First-principles data

| compound | system | functional | remark | result |
|---|---|---|---|---|
| reaction Sc(Cp)* + H* → Sc* + CpH* on Sc/Si-terminated ScSi(010) (axes c < a < b) | - | RPBE//rev-vdW-DF2 | this method puts whole depositions too far uphill; the program warned about an electronic state | reaction energy (each species adsorbed separately) 2.03 eV |
| the reaction Al(CH3CH(CH2)CH3)(Me-amd)* → Al(Me-amd)* + CH3CH(CH2)CH3* on Al/Ni-terminated NiAl(110) | Me-amd: N,N'-dimethylacetamidinate | optB88-vdW//rev-vdW-DF2 | this method puts whole depositions too far uphill | reaction energy (each species adsorbed separately) 0.80 eV |
| dissociation of adsorbed EtCp into cyclo[C(CHCH3)CHCHCHCH]* and H* on the Ir(211) surface | - | RPBE//rev-vdW-DF2 | not checked against measurements | reaction energy (each species adsorbed separately) -0.24 eV |
| *CH2C(CH)O + *O → *CH2C(C)O + *OH on Rh(111) | - | optB88-vdW//rev-vdW-DF2 | not checked against measurements | reaction energy (each species adsorbed separately) 0.23 eV |
| the reaction Al(C2H5)2(MeCp)* → Al(C2H5)(MeCp)* + C2H5* on Al/Sc-terminated Al3Sc(111) | - | RPBE//rev-vdW-DF2 | this method puts whole depositions too far uphill | reaction energy (each species adsorbed separately) -0.13 eV |
| cyclo[CH2CH2CH2CH2CH]* → cyclo[CH2CH2CH2CHCH]* + H* on δ-Ni2Si(100) with Ni termination, lattice axes ordered b < a < c | - | optB88-vdW//rev-vdW-DF2 | not checked against measurements | reaction energy (each species adsorbed separately) -0.33 eV |
| reaction of MoI* with H* forming Mo* and HI* on Mo(111) | - | optB88-vdW//rev-vdW-DF2 | this method puts whole depositions too far uphill | reaction energy (each species adsorbed separately) 2.34 eV |
| otherwise adsorbate-free Ge(001)-(2×1) | reaction PH2* → PH* + H* (decomposition of an adsorbed fragment; the group's H moves to a surface Ge atom that is two bonds from its site, and its P atom bonds to a surface Ge atom that is two bonds from its site) at the two atoms of one dimer (Ge-PH2 and Ge-H), surface cell area 2.56 nm² | rev-vdW-DF2//r²SCAN+rVV10 | not checked against measurements; a bare dimer is flat rather than buckled in some state | reaction energy 0.72 eV; reaction energy (to the product, at the best site found) 0.04 eV |
| CH2(a) → CH(a) + H(a) on the Ru(0001) facet | - | rev-vdW-DF2 | not checked against measurements | reaction energy (each species adsorbed separately) -0.59 eV |
| cleavage of SiCl3CH2CHCH2* into CH2CHCH2* and SiCl3* on MnP-type RhSi(011) terminated by Si (axis convention b < a < c) | - | rev-vdW-DF2 | not checked against measurements | reaction energy (each species adsorbed separately) -0.79 eV |
| bare copper(111) | reaction [C2H5O]* + Hf(OtBu)4 → OtBu* + [C2H5O]Hf(OtBu)3 (Hf(OtBu)4 = tetrakis(tert-butoxo)hafnium) at a full inhibitor layer of ethanol (bound by EtOH → C2H5O* + ½ H2; 4.7 per nm²), less one molecule per cell,, 1.48 nm² surface unit cell | rev-vdW-DF2//r²SCAN+rVV10 | not checked against measurements | reaction energy (from the separated reactants to the adsorbed products) -0.74 eV; reaction energy (from the separated reactants to the separated products) 0.12 eV |
| the reaction SiBr2I* → SiBr2* + I* on Si-terminated NbSi2(10-12) | - | r²SCAN+rVV10//rev-vdW-DF2 | not checked against measurements | reaction energy (each species adsorbed separately) -0.55 eV |
| hydroxylated (-111) surface of monoclinic HfO2, with 2.3 terminal OH, 2.3 bridging OH and 2.3 H2O per nm² | etch step HCl(g) → Cl (on 1 Hf) + H (on 1 O) (HCl splitting its H-Cl bond, starting over Hf and O), surface unit cell of 1.31 nm² | r²SCAN+rVV10 | not checked against measurements | reaction energy (from the separated reactants to the product) -1.58 eV; energy of the same dissociation (from the separated reactants to its lowest product found, which may be bonded otherwise than in the equation) -1.71 eV |
| otherwise chlorine-terminated Si(001)-2×1 surface | reaction SnCl2(g) → SnCl2* (addition to dangling bonds; the Sn atom bridges the two sites) at the two atoms of one dimer (bare Si and bare Si), 2.36 nm² surface cell | HSE06-D3(BJ)//r²SCAN+rVV10 | not checked against measurements | reaction energy (from the separated reactants to the product) -1.42 eV |
| adsorbed Si2H6 + adsorbed F → adsorbed SiH3SiH2 + adsorbed HF on Si-terminated tetragonal WSi2(112) | - | optB88-vdW//rev-vdW-DF2 | not checked against measurements | reaction energy (each species adsorbed separately) 0.92 eV |
| *CHNCH → *HCN + *CH on the Si-terminated (112) facet of tetragonal-phase MoSi2 | - | RPBE//rev-vdW-DF2 | not checked against measurements; the surface itself rearranges | reaction energy (each species adsorbed separately) -0.87 eV |
| amorphous Ta2O5 with 4.7 OH per nm² | reaction O-H* + Hf(NMe2)4 → O-Hf(NMe2)3* + HNMe2 (Hf(NMe2)4 = tetrakis(dimethylamido)hafnium) at a full inhibitor layer of acetic acid (bound by AcOH + OH* → C2H3O2* + H2O; 3.9 per nm²), less one molecule per cell,, 1.27 nm² cell | HSE06-D3(BJ)//r²SCAN+rVV10 | not checked against measurements; one patch of a glass that a learned potential made; the slab has a lower form | reaction energy (from the separated reactants to the adsorbed products) -2.29 eV |
| the reaction CH2CHCHC* → CHCHCHC* + H* on W(110) | - | rev-vdW-DF2 | not checked against measurements | reaction energy (each species adsorbed separately) -0.79 eV |
| CHCHCHCHCHC* → CHCHCHC* + C2H2* step on the Al-terminated (110) facet of γ-TiAl | - | RPBE//rev-vdW-DF2 | not checked against measurements | reaction energy (each species adsorbed separately) -0.52 eV |
| amorphous phase of Al3O3N | reaction Al-O + H2O → Al-OH + H-O of one molecule with one Al-O bond, one site selected as typical, initial bond length 1.84 Å, attacked Al linked to 3 O and 1 N, leaving-group O to 3 Al at 112° and 141° to the bond being broken | PBE0-D3(BJ) on r²SCAN+rVV10 geometries | the same calculation in r2SCAN+rVV10 missed its lab check on reaction energies; a learned potential made the glass; other bonds change too; the search is unsure in glasses with a metal; the molecule falls apart with no barrier | reaction energy (from the free gas and the empty glass, negative if favourable) 0.66 eV |
| bare rutile TiO2(110) | ligand transfer O* + CCl4 → O-CCl3* + Cl*, which hands Cl to a top Ti atom (originally bonded to 5 O), 1.15 nm² cell | RPBE//r²SCAN+rVV10 | not checked against measurements; other bonds change too; sensitive to the slab's thickness | reaction energy (from the separated reactants to the product) -1.26 eV |
| Cl-covered Si(001)-2×1, strained by +1.5% in its plane | reaction Sn (second layer) + Si (top layer) → Sn (top layer) + Si (second layer) (direct exchange between the top two layers; the two bonded atoms swap places directly, with no adatom or vacancy to help), 2.44 nm² cell | r²SCAN+rVV10 | not checked against measurements | reaction energy 0.05 eV |
| organosilicate glass (SiCOH) with 25% of the bridging O atoms replaced by CH2 (Si32C16O48H32 supercell) | reaction Si-C + H2O → Si-OH + H-C of one molecule with one Si-C bond, one representative site, d(Si–C) = 1.87 Å, attacked Si bound to 2 O + 2 C, leaving C to 2 H + 2 Si, ∠Si–C–X = 108°, 108°, 120° | r²SCAN+rVV10 | this method missed its lab check on reaction energies; the glass is a bond-switching model | reaction energy (from the free gas and the empty glass, negative if favourable) -0.32 eV |
| dissociation of adsorbed HCO into CH* and O* on Si-terminated NiSi2(111) | - | optB88-vdW//rev-vdW-DF2 | not checked against measurements | reaction energy (each species adsorbed separately) -0.03 eV |